Simulation summary

| crystal | system | functional | average distance between the defect O atom and 2 neighboring N atoms [Å] |
|---|---|---|---|
| β-Si<sub>3</sub>N<sub>4</sub> | vacancy-oxygen pair (Vac<sub>Si</sub>–O<sub>i</sub>), defect charge +3, C1 point symmetry | HSE06 at r²SCAN's lattice | 1.388 |